DFT results

Task: estimate the r2SCAN ΔSCF on r2SCAN+rVV10 geometries result for an O atom (bonded to C, and to Al of the surface) of intact adsorbed acetic acid on clean (0001) face of Al2O3 in the alpha phase (θ = 0.73 nm⁻²) (remark: at best metastable, as a reacted form is lower; less sure, as electrons probably drifted into a level that the hole pulls down).
Answer: O 1s core ionization energy (relative to the vacuum level of the surface with no adsorbate, calibrated using one experimental peak) 539.24 eV, E_B(O 1s) − E_B(substrate O 1s) 3.91 eV and relaxation contribution to the O 1s chemical shift with respect to the substrate peak 0.71 eV

Q: What does HSE06 ΔSCF on r2SCAN+rVV10 geometries give for an O atom (in C3H6O2; bonded to C, and to Si of the surface) of reacted EtCOOH (turned into C4H9O2 (with CH3 from the slab, on Si)) on α-cristobalite SiO2 (101) with a trimethylsiloxy grafting density of 2.4 nm⁻² and a surface OH density of 2.4 nm⁻² (θ = 0.61 nm⁻²) (remark: its lab check passed, but had no case like this; one of several forms of this termination; other products may be lower)?
A: The O 1s core ionization energy (relative to the vacuum level of the surface with no adsorbate, calibrated using one experimental peak) is 536.34 eV and the E_B(O 1s) − E_B(substrate O 1s) is -0.89 eV.